formula  symmetry  theory  remark  static relative permittivity
B$_{4}$PAsSb$_{2}$  I$\bar{4}$2m, no. 121  DFT (PBEsol)  doubtful  11.4
NaLi$_{5}$S$_{3}$  Imm2, no. 44  DFT (PBEsol)  -  8.3
MgCdZnTe$_{3}$  P3m1, no. 156  DFT (PBEsol)  doubtful  10.5
Na$_{3}$ScIn$_{2}$S$_{6}$  C2/m, no. 12  DFT (PBEsol)  -  15.6
ScGa$_{2}$AlN$_{4}$  P$\bar{4}$m2, no. 115  DFT (PBEsol)  -  10.9
Ag2AlGaTe4  I-4  DFT (PBEsol)  doubtful  12.8
AlB$_{2}$P$_{2}$As  I$\bar{4}$m2, no. 119  DFT (PBEsol)  doubtful  11.1
MgZn$_{3}$F$_{8}$  Immm, no. 71  DFT (PBEsol)  -  7.1